compound; case; theory; remark; result
alpha-cristobalite SiO2 (101) surface carrying 4.9 × 10¹⁴ single silanols/cm²; "band of the symmetric Mo-Cl stretch of Cl bonded to Mo (mixed with the skeletal bend at Mo bonded to two Cl and three O; torsion of OH bonded to Si; one mode per cell) at the reacting site after the step O-MoOCl3* + H2O → O-MoOCl2(OH)* + HCl (earlier: MoOCl4 binds at O-H and loses Cl as HCl), 1.6 nm² cell"; rev-vdW-DF2; "not checked against measurements; the product may have lower forms; less sure, as it couples to atoms that were held"; surface-normal component of the infrared intensity per cell 0.7 km/mol
Si(110) slab with H atoms on the remaining surface sites; band of the Si-H stretch of SiH2 bonded to C and Ge (2 modes per cell) at the reacting site after the step SiH3CH3(g) → SiH2CH3* + H* (at two bonded surface atoms (bare Ge and bare Ge)), 1.3 nm² cell; PBEsol; "not checked against measurements; the product may have lower forms; rough, from few k-points"; in-plane infrared intensity Ix + Iy per cell 320 km/mol